{"formula": "amorphous SiO2 surface with OSiMe3 and OH densities of 2.1 and 2.1 nm⁻², respectively", "case": "C atom (in C4H8O; bonded to 3 H and C) of reacted butanal (turned into C5H11O (with CH3 from the slab, on Si)), coverage 0.69 × 10¹⁴ cm⁻²", "xc": "PBEsol ΔSCF on r2SCAN+rVV10 geometries", "remark": "not checked against measurements; one small patch, and a learned potential made the glass; the surface is metastable, as it has a lower form; other products may be lower", "core-level C 1s binding-energy shift (relative to C bonded to 3 H and C in gaseous butanal) [eV]": -1.34}